DFT results

crystal & symmetry & system & theory & remark & result \\
\hline
BaTi$_{2}$O$_{5}$ & C2/m & conduction electrons & HSE06 + spin-orbit coupling & - & highest power factor over relaxation time (300 K) 4.7 ×10¹⁰ W/(m K² s); highest power factor over relaxation time (600 K) 12 ×10¹⁰ W/(m K² s); highest power factor over relaxation time (900 K) 20 ×10¹⁰ W/(m K² s) \\
Sr$_{3}$SiO$_{5}$ & I4/mcm & conduction electrons & r²SCAN + spin-orbit coupling & - & highest power factor over relaxation time (300 K) 9.8 ×10¹⁰ W/(m K² s); highest power factor over relaxation time (600 K) 29 ×10¹⁰ W/(m K² s); highest power factor over relaxation time (900 K) 45 ×10¹⁰ W/(m K² s) \\
MgTa$_{2}$S$_{4}$ & Imm2 & conduction electrons & HSE06 + spin-orbit coupling & - & highest power factor over relaxation time (with a coefficient of at least 100 microvolt per K, 300 K) 16 ×10¹⁰ W/(m K² s) \\
Pt2TeSe3 & C2/m & holes & HSE06 + spin-orbit coupling & - & highest power factor over relaxation time (300 K) 9.4 ×10¹⁰ W/(m K² s); highest power factor over relaxation time (600 K) 19 ×10¹⁰ W/(m K² s); highest power factor over relaxation time (900 K) 24 ×10¹⁰ W/(m K² s) \\
cubic CaSiF6 & Fm-3m & hole carriers & r²SCAN + spin-orbit coupling & The holes are so heavy that they may hop rather than move in bands, which the calculation assumes & highest power factor over relaxation time (300 K) 27 ×10¹⁰ W/(m K² s); highest power factor over relaxation time (600 K) 29 ×10¹⁰ W/(m K² s); highest power factor over relaxation time (900 K) 27 ×10¹⁰ W/(m K² s) \\
Ca2Pd2Ge & Fdd2 & electrons & r²SCAN + spin-orbit coupling & The undoped crystal's own electrons and holes change the coefficient by 10 μV/K or more up to 10²¹ per cm³ at 300 K, up to 10²¹ at 600 K and up to 10²¹ at 900 K, and the second set's often at heavier doping and lower temperature too. Those values hang on the overlap, and on giving electrons and holes the same relaxation time. HSE06 gives these bands no gap & highest power factor over relaxation time (300 K) 5.4 ×10¹⁰ W/(m K² s); highest power factor over relaxation time (600 K) 9.0 ×10¹⁰ W/(m K² s); highest power factor over relaxation time (900 K) 5.1 ×10¹⁰ W/(m K² s) \\
HfS2 & P63/mmc & holes & r²SCAN + spin-orbit coupling & The undoped crystal's own electrons and holes change the coefficient by 10 μV/K or more up to 10¹⁸ per cm³ at 900 K, and the second set's often at heavier doping and lower temperature too. Those values hang on the gap, and on giving electrons and holes the same relaxation time. r2SCAN usually makes a gap too narrow. HSE06 gives these bands a gap of 1.82 eV & highest power factor over relaxation time (300 K) 27 ×10¹⁰ W/(m K² s); highest power factor over relaxation time (600 K) 51 ×10¹⁰ W/(m K² s); highest power factor over relaxation time (900 K) 72 ×10¹⁰ W/(m K² s) \\
SrIn$_{2}$P$_{2}$ & R$\bar{3}$m & conduction electrons & HSE06 + spin-orbit coupling & - & highest power factor over relaxation time (with a coefficient of at least 100 microvolt per K, 300 K) 29 ×10¹⁰ W/(m K² s) \\